Simulation summary

Within r2SCAN meta-GGA, the Zr₃Ti–a-SiO₂ interface (remark: a learned potential made the glass; the effective work function missed its lab check) is found to have a unrelaxed work of separation of 2.593 J/m².
Within r2SCAN meta-GGA, the BaTa–a-SiO₂ interface (remark: a learned potential made the glass; the effective work function missed its lab check) is found to have a unrelaxed work of separation of 2.096 J/m².
W3Cr on amorphous SiO2 was studied in r2SCAN meta-GGA (remark: a learned potential made the glass), where its unrelaxed work of separation equals 1.932 J/m².
ML BiOI supported on IrTe₂ was studied in r2SCAN+rVV10, where its unrelaxed work of separation equals 0.243 J/m² and its change of vacuum level on adding the sheet equals -0.143 eV.
the Hf₃Zr–a-SiO₂ interface was studied in r2SCAN meta-GGA (remark: a learned potential made the glass; the effective work function missed its lab check), where its unrelaxed work of separation equals 3.199 J/m².
the Hf₃Be–a-SiO₂ interface was studied in r2SCAN meta-GGA (remark: a learned potential made the glass), where its unrelaxed work of separation equals 2.875 J/m².
the Nb₃Ni–a-SiO₂ interface was studied in r2SCAN meta-GGA (remark: a learned potential made the glass), where its unrelaxed work of separation equals 1.572 J/m².